First-principles data

Crystal, Space group, Case, Functional, Remark, Result
TaN, "P6̄2m, no. 189", "Ni solute, chemical-potential range limited by precipitation of the pure elements or by vacancies forming spontaneously, without other compounds as competing phases", RPBE on r2SCAN geometries, not checked against measurements; may not be converged with the cell's size; this route is in doubt, "equilibrium activation energy of diffusion as an interstitial, from its most stable site (Ta-rich) 4.17 eV; equilibrium activation energy of diffusion as an interstitial, from its most stable site (N-rich) 6.14 eV"
Ta₄N₅, "I4/m, no. 87", "Ge solute, chemical-potential range limited by precipitation of the pure elements or by vacancies forming spontaneously, without other compounds as competing phases", optB86b-vdW on r2SCAN geometries, not checked against measurements; this route is in doubt, "equilibrium activation energy of diffusion as an interstitial, from its most stable site (Ta-rich) 4.99 eV; equilibrium activation energy of diffusion as an interstitial, from its most stable site (N-rich) 6.10 eV"
TiSi, Pnma, "dissolved Sn, rich limits set by the pure elements or spontaneous vacancies, ignoring other compounds", PBEsol on r2SCAN geometries, not checked against measurements, "equilibrium activation energy of diffusion as an interstitial, from its most stable site (Ti-rich) 7.48 eV; equilibrium activation energy of diffusion as an interstitial, from its most stable site (Si-rich) 5.77 eV"
Hf, "P6₃/mmc, no. 194", Ag solute, RPBE on r2SCAN geometries, the same calculation in r2SCAN missed its lab check; this route is in doubt, "equilibrium activation energy of diffusion as an interstitial, from its most stable site 3.25 eV"
NbC, "Fm3̄m, no. 225", "Na solute, chemical-potential range limited by precipitation of the pure elements or by vacancies forming spontaneously, without other compounds as competing phases", r2SCAN, not checked against measurements; this route is in doubt, "equilibrium activation energy of diffusion as an interstitial, from its most stable site (Nb-rich) 8.37 eV; equilibrium activation energy of diffusion as an interstitial, from its most stable site (C-rich) 8.43 eV"
ZrC, "Fm3̄m, no. 225", "Ni solute, chemical-potential range limited by precipitation of the pure elements or by vacancies forming spontaneously, without other compounds as competing phases", PBEsol on r2SCAN geometries, not checked against measurements, "equilibrium activation energy of diffusion as an interstitial, from its most stable site (Zr-rich) 3.41 eV; equilibrium activation energy of diffusion as an interstitial, from its most stable site (C-rich) 2.44 eV"
TiB₂, "P6/mmm, no. 191", "Ta solute, chemical-potential range limited by precipitation of the pure elements or by vacancies forming spontaneously, without other compounds as competing phases", optB86b-vdW on r2SCAN geometries, not checked against measurements; may not be converged with the cell's size; this route is in doubt, "equilibrium activation energy of diffusion as an interstitial, from its most stable site (Ti-rich) 14.00 eV; equilibrium activation energy of diffusion as an interstitial, from its most stable site (B-rich) 17.29 eV"
Mo2C, Pbcn, "dissolved Fe, rich limits set by the pure elements or spontaneous vacancies, ignoring other compounds", RPBE on r2SCAN geometries, not checked against measurements, "equilibrium activation energy of diffusion as an interstitial, from its most stable site (Mo-rich) 3.66 eV; equilibrium activation energy of diffusion as an interstitial, from its most stable site (C-rich) 3.93 eV"
Ti₂N, "P4₂/mnm, no. 136", "Ga solute, chemical-potential range limited by precipitation of the pure elements or by vacancies forming spontaneously, without other compounds as competing phases", RPBE on r2SCAN geometries, not checked against measurements, "equilibrium activation energy of diffusion as an interstitial, from its most stable site (Ti-rich) 1.46 eV; equilibrium activation energy of diffusion as an interstitial, from its most stable site (N-rich) 2.74 eV"